Calculated properties

At the mBJ level, cubic PbHfSr₂O₆ (Fm3̄m, #225) (at 1.5 GPa) (remark: doubtful) shows a direction-averaged hole mass m_h (harmonic mean) of 0.719 m₀.

At the GGA-PBE level, calcium carbide-I (I4/mmm, #139) shows a static dielectric constant ε_0 of 10.5.